1. BaCu₂P₄ (space group Fddd): r2SCAN+rVV10 net magnetic moment μ 0.00 μ_B/atom
2. BiLiS₂ (space group I4₁/amd): r2SCAN+rVV10 net magnetic moment μ 0.00 μ_B/atom
3. CuLi₆Si₂ (space group R3̄m): r2SCAN net magnetic moment μ 0.00 μ_B/atom
4. IrRaSb (space group P2₁3): r2SCAN net magnetic moment μ 0.00 μ_B/atom